Calculated properties

Within r2SCAN, neutral interstitial Ni in NiSn₂ [Fm3̄m, #225] (Ni-rich limit, 24-atom supercell) is found to have an E_f of 1.37 eV.

Within LDA, a neutral In vacancy in wurtzite InN [P63mc] (36-atom cell) is found to have a total spin moment per cell of 2.995 μ_B and a max. atomic spin moment m_s of 0.728 μ_B.

A two-dimensional crystal of Hf₃Ti₂Se₁₀ was studied in PBEsol, where its vacuum work function equals 5.30 eV.

Nb₆TeS [Pm3̄, #200] was studied in RPA@r2SCAN (remark: doubtful: the cell and its end members may not have kept one structure), where its E_mix (ref. Nb₃Te and Nb₃S, both Pm3̄n) equals 41.62 meV atom⁻¹.

The (110) surface of Pt5Ag [P4/mmm] (3.9 Å film) was studied in PBEsol, where its D(E) averaged from about 0.2 eV below to about 0.2 eV above E_F equals 1.426 states/eV per atom.

A neutral F interstitial in CuCo2O4 [Fd-3m] (28-atom cell) was studied in r2SCAN, where its D(E) averaged from about 0.4 eV below to about 0.4 eV above E_F equals 0.541 states/eV per atom, its DOS spin polarization near E_F equals -40.31 %, its total spin moment per cell equals 2.998 μ_B and its max. atomic spin moment m_s equals 0.434 μ_B.

Within PBEsol, a neutral vacant Hf site in HfGe₃O₈ [P2/m, #10] (calculated in a cell of 48 atoms) (remark: doubtful: the moment doesn't fit the electron count, so bands are partly filled on this k-mesh) is found to have a total spin moment per cell of 2.666 μ_B and a max. atomic spin moment m_s of 0.402 μ_B.

Within r2SCAN, a neutral vacant As site (site 1 of 3) in GaAl₅As₄Sb₂ [P2, #3] (24-atom host supercell, chemical potentials taken from the elemental phases) is found to have an E_f of 4.09 eV.

Within r2SCAN, BeCu3S4 [P-43m] is found to have an atomic volume of 16.5 Å3/atom.

U₂Ni₂In [P4/mbm, #127] was studied in BEEF-vdW, where its net spin moment equals 0.65 μB per atom.

Within r2SCAN, a Ga-for-Al substitution (site 2 of 2) in BaAl₄O₇ [Pmn2₁, #31] (doped with 6.25% gallium) is found to have a median energy of optical transitions of 11.92 eV.

TaMoO₄ [Cmmm, #65] was studied in r2SCAN, where its enthalpy of formation equals -2.39 eV per atom.

Within MS0, FeAuSb₄ [P2₁/c, #14] is found to have a D(E) averaged from about 0.4 eV below to about 0.4 eV above E_F of 0.516 states/eV per atom.

Within HSE06, a neutral vacant Zr site (8-fold site) in Zr₅Pb₃Te [P6₃/mcm, #193] (calculated in a cell of 36 atoms) is found to have a D(E) averaged from about 0.4 eV below to about 0.4 eV above E_F of 0.450 states/eV per atom.

Zr₂BiO₂ [I4/mmm, #139] was studied in WC, where its D(E) averaged from about 0.4 eV below to about 0.4 eV above E_F equals 0.339 states/eV per atom.

The (100) surface of Pb6S5Te [C2/m] (10.4 Å film) was studied in HSE06, where its mean NN distance equals 2.788 angstrom, its slab thickness between the outermost nuclei equals 9.720 angstrom and its min. internuclear distance equals 2.593 angstrom.